Calculated properties

Compound  Symmetry  Case  Method  Remark  Result
ferroelectric orthorhombic hafnium(IV) oxide  -  hafnium-site yttrium next to oxygen-site carbon, charge 0, spin 1/2, on the O site with 4 Hf at a mean 2.18 Å, about C1 symmetry, nucleus: Hf with 6 O at 2.06 to 2.24 Å and 1 C at 2.38 Å, 2.38 Å from the atom with the most spin  HSE06 hybrid DFT  the electron may be partly the host's own  local spin population from Voronoi analysis 0.053 electrons; l = 0 projected spin population in the atom's PAW sphere 0.002 electrons; p contribution to the site's PAW-sphere spin magnetisation 0.004 electrons; N_d↑ − N_d↓ in the atom's PAW sphere 0.039 electrons
4H-SiC  P63mc  Cl on C's site next to Sc on Si's site, 4H polytype, charge +1, spin 1/2, on the quasi-cubic site of C and the quasi-cubic site of Si, about Cs symmetry, nucleus: Si with 3 C at 1.83 to 1.84 Å, 1 Cl at 2.53 Å and 2 Si at 2.60 to 2.61 Å, with the most spin  r2SCAN on HSE06 geometries  -  local spin population from Voronoi analysis 0.358 electrons